First-principles data

According to RPBE, an ordered alloy with manganese at a site fraction x = 1/16 on the copper sublattice of Cu (copper) (Fm-3m, no. 225) (neutral Cu15Mn cell with Im-3m symmetry, [110] tension, lateral contraction and shears free to relax) has a true tensile stress (at 10% tensile strain) of 3.67 GPa.